First-principles data

r²SCAN+D4 gives O3 Pb2 (space group P21/c) a calculated minimum direct energy gap of 1.54 eV.

HSE06 gives szomolnokite (FeSO4·H2O) (space group C2/c) a calculated minimum direct energy gap of 4.35 eV.

QSGW with the vertex gives cubic double perovskite Ba2MgWO6 (at the r2SCAN geometry) a calculated minimum direct energy gap of 5.49 eV.

In the lab, LiB3O5 (Pna21) shows a band gap of 7.75 eV (298 K, direct). DD-RSH-CAM predicts that LBO (LiB3O5) (space group Pna21) (on the r2SCAN structure) has a calculated minimum direct energy gap of 11.06 eV.